When Pd$_5$Ti$_3$ (P4/mmm) (+0.8% biaxial strain in the (110) plane) is calculated with HSE12s (remark: doubtful: the k-mesh, or the interpolation on it, may be too coarse), the average DOS within approximately ±0.2 eV of the Fermi level is 0.440 states/eV per atom.

We ran DFT-LDA on Hg$_2$S$_5$Zn$_3$ (R3m) (remark: doubtful: it includes the strain energy of another functional's geometry) and found that its formation energy is -0.55 eV/atom.